Computed values

adsorbed Mo cluster of 4 atoms on alpha-cristobalite SiO₂ (101) having 4.9 Si-CH₃ terminations per nm², lowest form found, unreacted with the surface / GGA-PBEsol (remark: the same calculation in r2SCAN+rVV10 missed its lab check; rests on an intact structure that is metastable against reacting with the surface; a cluster changed between flat and heaped in this method) / binding energy per atom against isolated adatoms (positive if bound) 3.26 eV / energy to detach one atom as an isolated adatom 5.19 eV / energy to split into adsorbed clusters of 2 and 2 atoms 3.68 eV
the reaction CN* → C* + N* on Mo(111) / optB88-vdW//rev-vdW-DF2 (remark: the same calculation in rev-vdW-DF2 missed its lab check) / activation barrier from the adsorbed reactant 0.79 eV